Calculated properties

[r2SCAN+rVV10] zinc-blende-type Al0.75Sc0.25N alloyed with Gd at a cation fraction of 2.08%, fully relaxed, single Al35Sc12GdN48 SQS (remark: not checked against measurements): energy referenced to the wurtzite polymorph = 107.8 meV per formula unit
[HSE06 (partly with r2SCAN force constants) + T-matrix and Boltzmann transport] aluminum antimonide (AlSb) [No. 216], Zn at the Al position, [defect] = 1×10²⁰ cm⁻³, q = -1, ignoring scattering from mobile carriers (remark: the same calculation in r2SCAN missed its lab check on dopants that give free carriers; the defect's scattering is probably a little low): lattice thermal conductivity (LTC) at T = 200 K = 59.2 W/(m·K), lattice thermal conductivity (LTC) at T = 400 K = 32.1 W/(m·K), lattice thermal conductivity (LTC) at T = 600 K = 21.5 W/(m·K)
[r2SCAN on HSE06 geometries] monoclinic hafnium oxide [No. 14], Mo interstitial, charge +1, spin 1/2, about C1 symmetry, nucleus: O with 4 Hf at 2.14 to 2.36 Å, 2.82 Å from the atom with the most spin: ¹⁷O quadrupolar coupling constant CQ = 0.65 MHz, N↑ − N↓ in the atom's Voronoi cell = 0.049 electrons
[ωB97X-D3(BJ)] gaseous AgCl(N2)⁺, doublet, cation of: chloro(dinitrogen)silver: Ag Hirshfeld charge = 0.59 e, Cl Hirshfeld charge = 0.24 e, Hirshfeld charge on the dinitrogen ligand = 0.17 e, Hirshfeld spin population on the Ag atom = 0.06, Hirshfeld spin population on the Cl atom = 0.94, Hirshfeld spin population on the dinitrogen ligand = 0.00
[ωB97M-V//r2SCAN+rVV10] atomic O adsorbed on hydroxylated MgO(111), with 13.1 bridging OH per nm², coverage 1.09 per nm², reacted: O2H (with OH from the surface, on Mg) (remark: not checked against measurements; other products may be lower): reactive adsorption energy E_ads vs. gas-phase adsorbate (more negative = stronger binding) = -1.88 eV
[ωB97M-V//ωB97X-D3(BJ)] the gas-phase dissociative ionization e⁻ + Pt(PF3)2 → Pt(PF3) + PF3⁺ + 2 e⁻ (remark: not checked against measurements): 0 K thermochemical threshold energy = 13.21 eV
[LAK on r2SCAN geometries] a-InGaZnO4 model prepared by cooling at 270 K/ps, O atom (bonded to 2 In and 1 Ga; to 3 In and 1 Ga without the defect; 3.66 Å from the defect) at interstitial H (charge +1; as a hydroxyl; nearest metals Ga at 2.4 Å, Ga at 2.6 Å, In at 2.7 Å, In at 2.8 Å and Ga at 2.9 Å) (remark: such values missed their lab check; a learned potential made the glass): nuclear quadrupole coupling constant C_Q of ¹⁷O = 3.12 MHz
[HISS] threefold-coordinated N with a dangling bond (bonded to two Al and one Ga) near Si3N4/Al0.25Ga0.75N interfaces on polar Al0.25Ga0.75N faces, 0.8 Å into the Al0.25Ga0.75N from interface 2, the N face, (000-1), of Al0.25Ga0.75N against Si3N4, total charge 0, reaction: N-H + H′2 → N-H′ + HH′ (remark: one path at one site in one model; an end point may not be fully relaxed; more than one step, with one saddle converged; the path dips below its end; not checked against measurements): reverse activation energy = 1.12 eV
[LAK with a full core hole on r2SCAN geometries] amorphous In-Ga-O with In:Ga = 1:1, O atom (of a hydroxyl; neighbours Ga at 1.95 Å (which has 5 O), In at 2.09 Å (6 O), In at 2.49 Å (6 O); H at 0.971 Å; 0.97 Å from the defect) at interstitial H (charge +1; as a hydroxyl; nearest metals Ga at 2.5 Å, Ga at 2.6 Å, In at 2.7 Å, In at 3.0 Å and In at 3.0 Å), broadened by 1 eV, energy scale aligned to the experimental peak of ZnO (remark: not checked against measurements; a learned potential made the glass): O K-edge absorption intensity at the top of peak 1 of 3 (as a cross section) = 1.56 Mb, O K-edge absorption cross section at the 2nd of 3 peaks = 0.74 Mb, O K-edge absorption cross section at the 3rd of 3 peaks = 0.68 Mb
[DFT-HSE06] diamond cubic Si [Fd-3m], Zn on Si's site next to interstitial H, charge 0, spin 1/2, about C1 symmetry, nucleus: Si with 4 Si at 2.36 to 2.37 Å, 6.01 Å from the atom with the most spin (remark: probably depends on the cell's size; the isotropic part lacks core polarization): isotropic hyperfine interaction with the ²⁹Si nucleus = -4.41 MHz, ²⁹Si anisotropic hyperfine parameter b (with A∥ = a + 2b) = -4.72 MHz
[r2SCAN molecular dynamics] bare W(100), one impact of a neutral 15 eV He atom, incident along the normal, on a line that passes 0.93 Å from W at the top and 1.44 Å from W 1.5 Å below the top, slab at 0 K, depths below the host's highest atom, negative above it (remark: one trajectory, not a mean): Ek(slab) after 0.5 fs = 0.00 eV, Ek(slab) after 2.9 fs = 0.00 eV, Ek(slab) after 5.3 fs = 0.00 eV, Ek(slab) after 7.8 fs = 0.00 eV, Ek(slab) after 10.5 fs = 0.04 eV, Ek(slab) after 13.6 fs = 0.31 eV
[rev-vdW-DF2] Ge(100)-(2×1), with one OH and one H on each dimer, and every OH on the same side of the row, band of the Ge-O stretch of O bonded to Ge and Hf (mixed with the Hf-O stretch of O bonded to Ge and Hf; motion of the slab's own bonds; the lower in wavenumber of 2 such; one mode per cell) at the reacting site after the step O-H* + Hf(NMe2)4 → O-Hf(NMe2)3* + HNMe2, 1.3 nm² cell (remark: the product may have lower forms): harmonic frequency = 311 cm⁻¹
[TASK] hydrogen interstitial near the interface between monoclinic HfO2(001) and amorphous SiO2, 1.5 Å inside a-SiO2 from interface 1, coordinated by 1 O (q = +1) or by 1 Hf and 1 Si (q = -1) (remark: one site in one model; shallow levels aren't counted): stable charge state with the Fermi level at the VBM of monoclinic HfO2 = 1 e, stable charge with the Fermi level at the CBM of monoclinic HfO2 = -1 e
[ωB97M(2) with measured sublimation enthalpies] reaction 3 MoO2F2(g) + 4 CH3CH2OH(g) → Mo(s) + 2 MoOF3(g) + 8 CO(g) + 12 H2(g) (remark: the same calculation in ωB97M-V missed its lab check): heat of reaction at 298 K (ΔH) = 11.41 eV
[DFT-r2SCAN] additional C atom in a-TiSi, in one cell, at the highest saddle of the easiest endless path, with nearby atoms Si 1.80, Ti 1.99, Ti 2.12, Ti 2.15 Å away (remark: a learned potential made the glass): partial charge on carbon from Bader analysis = -2.06 e, C partial volume (approx.) = 7.7 Å^3, maximum host-atom displacement (Si atom) = 0.56 angstrom
[rev-vdW-DF2] CHCHCHCHCHCHCCH adsorbed on the Al-terminated θ-CuAl2(001) surface: net Bader charge of the adsorbate = -4.72 e, adsorption-induced work function shift Δφ for a surface area of 1.46 nm² per adsorbate = -0.03 eV, highest harmonic vibrational frequency of the adsorbate = 3043 cm⁻¹
[ωB97M-V/SMD//B3LYP-D4] rupture of the Ge–H bond in GeH(GeH3)2-H (a cluster representing germanium) on reaction with HF2⁻ in aqueous medium, explicit solvation by 3 extra waters, 1 molar etchant, direct channel, not via an adduct (remark: this method missed its lab check): relative Gibbs energy of the pre-reactive complex (25 °C, separated reactants as zero) = 27.7 kJ mol⁻¹, ΔG‡ vs. separated reactants (Ge–F formation, Ge–H cleavage, H transfer, 25 °C) = 133.4 kJ mol⁻¹, G_rel of the product complex (25 °C, reference: infinitely separated reactants) = 18.3 kJ mol⁻¹
[DFT (LDA)] polar o-phase of HfO2 (Pca2_1) with Sn substituting 3.12% of the cations and 3.12% of the O sites left vacant without charge compensation, fully relaxed, single Hf31SnO62 SQS (remark: not checked against measurements): theoretical Eg (counting any defect levels) = 1.6 eV
[rev-vdW-DF2] pseudomorphic Ni on Ti(0001) (remark: the same calculation in r2SCAN+rVV10 missed its lab check on wetting; the program warned about an electronic state; the slab's magnetism may be an artefact): average energy per atom to desorb the whole first monolayer as free atoms = 5.27 eV
[r2SCAN with semicore states] amorphous In-Zn-O with In:Zn = 2:1, O atom (bonded to 2 In and 1 Zn at 1.92 to 2.07 Å), no defects, quench #1 (remark: such values missed their lab check; a learned potential made the glass): nuclear quadrupole coupling constant C_Q of ¹⁷O = 5.38 MHz
[RPBE//r2SCAN+rVV10] bare (111) face of copper, 1,2-ethanedithiol adsorbed, surface cell area 0.88 nm² (remark: not checked against measurements): E_ads of the molecule (negative = bound) = 0.28 eV
[B2GP-PLYP-D3(BJ)//ωB97X-D3(BJ)] gas-phase dissociative electron attachment e⁻ + Ru(allyl)Cl(CO)3 → Ru(allyl)(CO)3⁻ + Cl (remark: not checked against measurements): 0 K thermochemical threshold energy = 1.12 eV
[optB88-vdW//r2SCAN+rVV10] a-SiO2 (4.1 OH/nm²), reaction O-H* + Ru(EtCp)(dmpd) → O-Ru(EtCp)* + Hdmpd (Ru(EtCp)(dmpd) = (2,4-dimethylpentadienyl)(ethylcyclopentadienyl)ruthenium) at a full inhibitor layer of (dimethylamino)trimethylsilane (bound by SiMe3(NMe2) + H* → SiC3H9* + C2H7N; 2.8 per nm²), surface cell area 1.45 nm² (remark: not checked against measurements; one patch of a glass that a learned potential made; the slab has a lower form): ΔE, separated reactants → adsorbed products = 1.24 eV, overall energy change of reaction from isolated reactants to isolated products = 1.26 eV
[r2SCAN-D4//ωB97X-D3(BJ)] the gas-phase dissociative electron attachment e⁻ + SiHF2Br → SiF2Br + H⁻ (remark: not checked against measurements): 0 K thermochemical threshold energy = 3.17 eV
[CCSD(T)//ωB97X-D3(BJ)] I-atom loss on electron ionization of gaseous CBr3I (products: CBr3⁺ + I + 2 e⁻): 0 K thermochemical threshold energy = 9.48 eV
[HSE06+rVV10 on r2SCAN+rVV10 geometries] W adatom on a free-standing 1H-MoS2 monolayer with a single top-side S vacancy, biaxially stretched by 6% (remark: the same calculation in r2SCAN+rVV10 missed its lab check): binding energy at the most stable site, relative to the free atom (positive = bound) = 6.21 eV, transition-state energy relative to the isolated atom, for passage through the sheet = -5.20 eV, energy change from an adatom on the pristine sheet to the most stable site = -0.23 eV, energy relative to an adatom on the pristine sheet at the transition state for passing through = 0.78 eV
[PBE0-D3(BJ)//ωB97X-D3(BJ)] gas-phase dissociative electron attachment e⁻ + ZnMe(OEt) → Zn(OEt) + CH3⁻ (remark: not checked against measurements): 0 K thermochemical threshold energy = 3.19 eV
[DFT-PBEsol] polar orthorhombic (Pca21) ZrO2 with Y on 6.25% of the cation sites, Ge on 3.12% of the cation sites and compensating vacancies on 1.56% of the O sites, stress-free, one quasi-random Zr29Y2GeO63 cell, lowest unconstrained path found for polarization reversal in 32 formula units (remark: not checked against measurements): ΔEsw (switching barrier) = 26.0 meV per formula unit
[r2SCAN + Boltzmann transport with a constant mean free path] Ni1 P1 Zr2 [No. 11], structure optimized with r2SCAN, axes chosen so that c > a > b (remark: this method missed its lab check; the bands' parts of the mean Hall coefficient nearly cancel, so unequal scattering could change even its sign; so anisotropic that a polycrystal's value can lie far from the mean): ordinary RH at 295 K (low-field limit, directional average, negative if electron-like) = 0.174 ×10⁻¹⁰ m³/C
[ωB97M-V//ωB97X-D3(BJ)] gaseous GaCl(OH)2, name: chlorodihydroxogallium (remark: not checked against measurements): vertical ionization energy = 11.91 eV, adiabatic IE = 11.02 eV, EA_ad = 1.07 eV, VDE of the anion = 2.52 eV
[DFT-r2SCAN] an extra Pb atom in amorphous Al2O3, charge +3, Fermi level at mid-gap, mean over cells' lowest sites (remark: not checked against measurements; a learned potential made the glass; charge or spin leaves the guest in some cells; the glass settled further in some cells): dissolution energy relative to bulk Pb = 4.60 eV, incorporation energy relative to an isolated Pb atom = 1.79 eV
[ωB97X-D3(BJ)] the reactant complex of the gas-phase silylation AlH(CH3)2 + Si2Cl6 → AlH(SiCl3)(CH3) + SiCl3CH3, singlet: r_Al–C (bond cleaved in the reaction) = 1.95 angstrom, Mayer bond order of the Al–C bond broken in the reaction = 1.10, breaking Si–Si bond length = 2.32 angstrom, MBO of the breaking Si–Si bond = 0.91, Al–Si distance (bond formed in the reaction) = 3.25 angstrom, aluminum-silicon bond order from Mayer analysis for the bond that the reaction forms = 0.06